First-principles data

[r2SCAN+rVV10] isolated Ti atom on a single WS₂ layer (remark: the adatom is metastable, as it's lower once it enters or rearranges the surface): adatom–S bond length (shortest) at the most stable site = 2.38 Å, adsorption height at the most stable site, measured from the clean surface's topmost atom = 1.53 Å, net Bader charge at the lowest-energy adsorption site = 1.03 e, magnitude of the Hirshfeld atomic spin population N↑ − N↓ of the adatom at the minimum-energy site = 2.34 μB